PBEsol on rescaled r2SCAN geometries run on cubic Mo (Im-3m), cleavage fracture on a (100) plane decorated with Ta_Mo substitutional defects, Ta coverage 2.52 atoms nm⁻² or 1 per 4 primitive 1×1 cells, no net cell charge, cleavage through a 1.58 Å interlayer gap (remark: not checked against measurements; may be of another magnetic state) finished: change in the rigid work of separation per Ta atom (from the pure crystal's) = 0.11 eV, peak traction (in rigid separation, estimated at r2SCAN's peak opening) = 42.4 GPa, relative change in the peak traction (from the pure crystal's, estimated at r2SCAN's peak opening) = 0.5 %